{"formula": "an O vacancy near the interface of Al2SiO5 on GaN(0001)", "case": "5.0 Å into the amorphous Al2SiO5 from interface 1, the Ga face, (0001), of GaN against Al2SiO5, at a site bonded to 2 Al + 1 Si", "xc": "DFT-HSE06", "remark": "one site in one model; this method missed its lab check", "isotropic Si-29 hyperfine coupling of the atom with the most spin (charge state +1) [MHz]": -880.6}
{"formula": "oxygen vacancy with 2 incorporated fluorine atoms near the interface of amorphous Al2O3 on amorphous InGaZnO4", "case": "0.7 Å from interface 2 on the amorphous InGaZnO4 side", "xc": "DFT-HSE06", "remark": "one site in one model; a lower structure may be missing; not checked against measurements", "binding energy (positive if bound) relative to 2 separate atoms of interstitial F 6.3 Å into the amorphous InGaZnO4 (Fermi level at the VBM of amorphous InGaZnO4) [eV]": 5.44, "binding energy (positive if bound) relative to 2 separate atoms of interstitial F 6.3 Å into the amorphous InGaZnO4 (Fermi level at mid-gap of amorphous InGaZnO4) [eV]": 2.82}
{"formula": "bare Si(100), with buckled dimers (p(2×2))", "case": "one impact of a neutral 5 eV F atom, incident along the normal, aimed at a point 0.1 Å from the highest Si atom, on a line that passes 0.10 Å from Si at the top and 1.82 Å from Si 1.4 Å below the top, slab at 0 K, at the moment of the greatest force on the projectile", "xc": "DFT-r2SCAN", "remark": "not checked against measurements; one trajectory, not a mean", "potential energy (relative to the slab at rest and the projectile far away) [eV]": 1.47}
{"formula": "Rh2Si", "sg": "Pnma", "case": "Co2Si-type structure, axes b < a < c, in tension along [001], other stresses relaxed", "xc": "DFT-r2SCAN", "distance between the Rh-Si neighbours that the load stretches most (at 0% tensile strain) [Å]": 2.471, "distance between the Rh-Si neighbours that the load stretches most (at 1% tensile strain) [Å]": 2.493, "distance between the Rh-Si neighbours that the load stretches most (at 2.5% tensile strain) [Å]": 2.526, "distance between the Rh-Si neighbours that the load stretches most (at 5% tensile strain) [Å]": 2.587, "distance between the Rh-Si neighbours that the load stretches most (at 7.5% tensile strain) [Å]": 2.661, "distance between the Rh-Si neighbours that the load stretches most (at 10% tensile strain) [Å]": 2.761}
{"formula": "tetragonal SnO2 (P42/mnm) with 3.12% of the O atoms replaced by Se (1.7×10²¹ cm⁻³)", "case": "dopants neutral and periodically arranged, cell fixed at undoped r2SCAN, Wyckoff site symmetry m, no SOC", "xc": "HSE06 on r2SCAN geometries", "remark": "not checked against measurements; another form is close in energy, and other methods may prefer it", "band velocity relative to the undoped band's (corrected for the array's band folding, conduction band, at the level that one electron per dopant would reach)": 0.97, "spectral weight kept by the unfolded band (conduction band, at the level that one electron per dopant would reach) [%]": 93, "share of the band on Se (conduction band, at the level that one electron per dopant would reach) [%]": 2.5, "share of the band on the replaced atom before doping (conduction band, at the level that one electron per dopant would reach) [%]": 1.5}
{"formula": "oxygen-vacancy–hydrogen complex near the amorphous HfO2/amorphous SiO2 interface (model no. 2)", "case": "0.3 Å from interface 1 on the amorphous HfO2 side", "xc": "DFT-r2SCAN", "remark": "one site in one model; a lower structure may be missing; the passivant doesn't stay bonded at the defect; an unsure charge correction; not checked against measurements", "binding energy (positive if bound) relative to interstitial H 3.9 Å into the amorphous SiO2 (Fermi level at the VBM of amorphous HfO2) [eV]": -0.26}
{"formula": "amorphous In-Ga-Zn oxide (In:Ga:Zn = 1:4:1)", "case": "O atom (bonded to 2 In and 2 Ga; 2.33 Å from the defect) at interstitial H (charge +1; as a hydroxyl; nearest metals Ga at 2.5 Å, Ga at 2.5 Å, Ga at 2.8 Å, Ga at 2.8 Å and In at 3.0 Å)", "xc": "DFT-r2SCAN", "remark": "such values missed their lab check; a learned potential made the glass", "quadrupole coupling C_Q of ¹⁷O [MHz]": 2.54, "field-gradient asymmetry η": 0.87}
{"formula": "In-Zn-O in the amorphous phase (In:Zn at. ratio 1:1)", "case": "O atom (bonded to 4 In; 3.13 Å from the defect) at an O vacancy with one H 2.2 Å away (charge -1; as H on metal; the missing O was bonded to 2 In and 1 Zn; the metals nearest to the vacant site are Zn at 1.7 Å, In at 1.7 Å, In at 1.9 Å, Zn at 3.1 Å and Zn at 3.5 Å)", "xc": "LAK on r2SCAN geometries", "remark": "such values missed their lab check; a learned potential made the glass; it may ionize in a larger cell; metals trap two of the electrons, and in HSE06 such forms are almost never as stable as charge +1", "quadrupole coupling C_Q of ¹⁷O [MHz]": -0.68}
{"formula": "gaseous CuCl(OH2)", "case": "name: aquachlorocopper", "xc": "binary-encounter-Bethe (BEB) theory on G0W0 levels//ωB97X-D3(BJ)", "remark": "not checked against measurements", "total electron-impact ionization cross section at 70 eV [Å²]": 9.31, "total electron-impact ionization cross section at 100 eV [Å²]": 9.65, "total electron-impact ionization cross section at 200 eV [Å²]": 8.72, "total electron-impact ionization cross section at 500 eV [Å²]": 5.87, "total electron-impact ionization cross section at 1000 eV [Å²]": 3.79}
{"formula": "TiSi2", "sg": "Cmcm", "case": "vacancy-mediated chromium diffusion, Ti-site substitution plus Ti vacancy, a < c < b cell convention", "xc": "optB86b-vdW on r2SCAN geometries", "magnetic moment of Cr (at the transition state) [μB]": 0.93}
{"formula": "Si vacancy near the interface between SiO2 and relaxed Si0.5Ge0.5(001)", "case": "4.9 Å into Si0.5Ge0.5 from interface 2, local environment 2 Ge + 2 Si", "xc": "DFT-HSE06", "remark": "one site in one model", "net spin moment (charge state +1) [μB]": 1, "shortest distance across the vacancy, Si-Ge (charge state +1) [Å]": 2.91, "largest Hirshfeld spin of one atom, on Si (charge state +1) [μB]": 0.47}
{"formula": "α-cristobalite SiO2(101) with 4.9 Q³ silanols/nm²", "case": "C atom (in C5H15N2O3Sn; bonded to 3 H and O) of the adsorbed product of the step O-SnMe(NMe2)2* + O3 → O-Sn(NMe2)2(OOOMe)* (earlier: SnMe(NMe2)3 binds at O-H and loses NMe2 as HNMe2), adsorption density 0.61 nm⁻²", "xc": "HSE06 ΔSCF on r2SCAN+rVV10 geometries", "remark": "not checked against measurements; the product may have lower forms", "core-level C 1s binding-energy shift (relative to C bonded to 3 H and Sn in gaseous SnMe(NMe2)3) [eV]": 2.03}
{"formula": "In-Ga-Zn oxide (amorphous, 2:3:1 metal atomic ratio)", "case": "O atom (neighbours Ga at 1.83 Å (which has 4 O), In at 2.12 Å (4 O), In at 2.13 Å (4 O); 2.69 Å from the defect) at an O vacancy (charge 0; the missing O was bonded to 3 In; nearest metals In at 1.4 Å, In at 2.1 Å, In at 2.2 Å, Ga at 3.1 Å and Zn at 3.3 Å)", "xc": "LAK on r2SCAN geometries", "remark": "such values missed their lab check; a learned potential made the glass", "quadrupole coupling C_Q of ¹⁷O [MHz]": 4.91, "field-gradient asymmetry η": 0.64}
{"formula": "non-crystalline Ga2O3", "case": "O atom (bonded to 3 Ga at 1.87 to 1.92 Å) (the higher in coupling of 2 such), non-defective cell, melt-quench realization 8", "xc": "DFT-r2SCAN", "remark": "such values missed their lab check; a learned potential made the glass", "quadrupole coupling C_Q of ¹⁷O [MHz]": 6.50, "field-gradient asymmetry η": 0.32}
{"formula": "amorphous In-Ga-Zn oxide (In:Ga:Zn = 1:3:6)", "case": "O atom (neighbours Zn at 1.93 Å (which has 4 O), Zn at 1.95 Å (4 O), Zn at 1.98 Å (3 O), Zn at 2.17 Å (5 O); 3.12 Å from the defect) at interstitial H (charge -1; as H on metal; nearest metals Zn at 1.6 Å, In at 2.2 Å, Zn at 2.6 Å, Ga at 2.7 Å and Ga at 3.1 Å)", "xc": "LAK on r2SCAN geometries", "remark": "such values missed their lab check; a learned potential made the glass; usually not the lowest form at this charge; includes a lasting rearrangement of the glass", "quadrupole coupling C_Q of ¹⁷O [MHz]": 2.11, "field-gradient asymmetry η": 0.59}
{"formula": "outward diffusion of oxygen at the ε-TaN(10-11) surface with N termination", "case": "O coverage 4.8 nm⁻² (4 per cell), least strongly bound atom, lowest-energy site at depth 2.15–4.3 Å → lowest-energy subsurface site at depth ≤ 2.15 Å, others stay on the surface", "xc": "r2SCAN+rVV10 + harmonic transition-state theory on rescaled rev-vdW-DF2 geometries and vibrations", "remark": "not checked against measurements; the saddle leads to a state with a displaced host atom", "log10 of the rate constant in s⁻¹ (200 °C)": -21.5, "log10 of the rate constant in s⁻¹ (300 °C)": -15.4, "log10 of the rate constant in s⁻¹ (400 °C)": -11.2}
{"formula": "stibnite Sb2S3", "sg": "Pnma", "case": "Mg on Sb's site, on the 4c site with 6 S neighbours at a mean 2.84 Å", "xc": "DFT-HSE06", "distance from the Mg atom to its nearest neighbour, S (charge +1) [Å]": 2.47, "displacement of the Mg atom from the lattice site (charge +1) [Å]": 0.81, "distance from the Mg atom to its nearest neighbour, S (charge -1) [Å]": 2.47, "displacement of the Mg atom from the lattice site (charge -1) [Å]": 0.34}
{"formula": "Rh", "sg": "Fm-3m", "case": "randomly placed Ir atoms on Rh sites, 25.0 per 100 lattice sites, atoms at rest, averaged over directions", "xc": "r2SCAN + Kubo-Greenwood on PBEsol geometries", "remark": "spin-orbit coupling, which is left out, would probably raise it", "residual resistivity [μΩ cm]": 3.2, "residual resistivity per defect concentration [μΩ cm per % of sites]": 0.13}
{"formula": "In-for-W substitution in a freestanding 2H-phase WS2 monolayer", "xc": "rev-vdW-DF2", "remark": "such values missed their lab check", "transition level below conduction band (-1/-2) [eV]": -0.21}
{"formula": "Pbcn-phase Hf0.5Zr0.5O2 with Sn substituting 6.25% of the cations", "case": "εxx = εyy = +2% referred to the polar phase's (111) plane, this phase's own lowest-energy orientation, one SQS realization, Hf15Zr15Sn2O64", "xc": "r2SCAN+rVV10", "effective coordination number of Sn": 5.9, "mean bond length of Sn [Å]": 2.065, "effective coordination number of Hf": 5.8, "mean bond length of Hf [Å]": 2.086, "effective coordination number of Zr": 5.8, "mean bond length of Zr [Å]": 2.107}
{"formula": "gas-phase dissociative ionization e⁻ + Ni(EtCp)H → Ni(EtCp)⁺ + H + 2 e⁻", "xc": "CCSD(T)//ωB97X-D3(BJ)", "remark": "not checked against measurements; a ground state's spin is unsure", "thermochemical threshold energy at 0 K [eV]": 9.52}
{"formula": "interstitial O near the SiO2/Si(110) interface", "case": "5.7 Å from interface 2 inside amorphous SiO2, coordinated by 1 H + 1 O in the 0 charge state and by 1 H + 1 Si in the -2 state", "xc": "DFT-HSE06", "remark": "one site in one model; the defect moves or rebonds away from this site; not converged with the cell's size; this method missed its lab check; includes rebonding", "mass-weighted displacement ΔQ between the charge states (0/-2) [amu^½ Å]": 10.5}
{"formula": "m-HfO2", "case": "Si_Hf–Zr_Hf center, charge -1, spin 1/2, about C1 symmetry, nucleus: O with 3 Hf at 2.05 to 2.15 Å, 2.75 Å from the atom with the most spin", "xc": "r2SCAN on HSE06 geometries", "quadrupole coupling eQVzz/h of ¹⁷O [MHz]": -0.95, "net spin on the atom (in its Voronoi cell) [electrons]": 0.035}
{"formula": "Os2Al3", "sg": "I4/mmm", "case": "isolated 2.83 nm thick (001) slab, 20 atomic layers thick, terminated on each side by Al 1.26 Å above the next Os plane before relaxation, current in the [110] direction at 300 K", "xc": "DFT-r2SCAN", "remark": "not checked against measurements", "ballistic conductance per width [G₀/nm]": 19.2, "ballistic conductance per cross-sectional area [×10¹⁵ S/m²]": 0.526, "ratio to the bulk's ballistic conductance per area": 0.943, "ratio to the bulk's conductivity (at the same constant relaxation time)": 1.01}